[MACE-MPA-0 (machine-learned potential)] ScNbGe2 [Pmn2_1], under biaxial strain of +0.75% in the (100) plane: total energy per atom referenced to zero strain = 1.257 meV per atom, average in-plane normal stress (+ tensile, − compressive) = 1.495 GPa
[DFT-PBEsol] SnSi5 [P-3m1]: atomic volume = 22.1 Å3/atom
[DFT-PBE] K2PtC2 [P-3m1], +3% uniaxial strain along [11-20] (remark: doubtful): electron effective mass = 0.25 m_e
[PET-OMat-S (machine-learned potential)] Ba2FeNbO6 [P4/mmm], -3% biaxial strain in the (110) plane, other dimensions held (remark: not the ground state): total energy per atom referenced to zero strain = 27.65 meV per atom, average in-plane normal stress (+ tensile, − compressive) = -11.36 GPa
[DFT-PBEsol] Cr [Im-3m]: D_calc = 7.765 g/cm3, avg. NN distance r_NN = 2.435 Å, a-axis lattice constant = 2.812 Å, Cr-site bond length averaged over the 8 nearest neighbours = 2.435 Å [experimental value: density = 7200 kg/m³, or 7.2 g/cm³ (at STP), a = 2.885 Å (293 K, X-ray diffraction)]
[PBEsol+U] KNaFeF4 [Fmm2]: magnetic moment per atom = 0.00 μB per atom
[DFT-PBEsol] Bi2S3, atomically thin sheet (remark: without LO-TO splitting): maximum zone-center phonon frequency (no LO-TO splitting) = 264 1/cm
[DFT-r2SCAN] Au4NCl [I-4m2]: atomic volume = 18.6 Å3/atom